First-principles data

α-GaN, (Li_{Ga}–Sn_{Ga}) defect complex, charge -1, Cs symmetry, atom: the defect's Li, with 4 N as neighbours / r²SCAN / highest local vibrational mode (LVM) frequency with only this atom allowed to move: 496 cm⁻¹ / single-atom vibrational frequency along the axis of intermediate stiffness with all other atoms frozen: 484 cm⁻¹ / Einstein wavenumber along the softest principal axis (all other atoms fixed): 456 cm⁻¹